Simulation summary

VMo2 (#139)
functional: DFT-HSE06
electronic density of states near the Fermi level (within about 0.2 eV): 0.367 states/eV per atom
mean Fermi velocity ⟨vF⟩: 8.528 10⁵ m/s